bare NiAl(110), reaction HfCp(NMe2)3 → C11H22HfN3* + H* (by C-H scission; HfCp(NMe2)3 = (cyclopentadienyl)tris(dimethylamido)hafnium), 0.92 nm² cell by r2SCAN+rVV10 → C–H separation at the saddle point for the bond that breaks 1.47 Å, TS imaginary frequency (lower bound) 744 cm^-1, ΔZPE‡ relative to the separated reactants -0.09 eV
clean TiC(100), reaction Hf(NMe2)4 → C8H23HfN4* + H* (by C-H scission; Hf(NMe2)4 = tetrakis(dimethylamido)hafnium), 1.21 nm² cell by r2SCAN+rVV10 → C–H separation at the saddle point for the bond that breaks 1.47 Å, TS imaginary frequency (lower bound) 1023 cm^-1